Within SCAN+rVV10, Hf2ZrTiS4Se4 (space group P1) (remark: doubtful: the cell and its end members may not have kept one structure) is found to have an enthalpy of mixing ΔH_mix from the Cm end members HfZrS2Se2 and HfTiS2Se2 of 5.207 meV/atom.